Simulation summary

Within PBE, a free-standing 2D crystal of WSTe (remark: doubtful) is found to have an ionisation energy of 5.47 eV.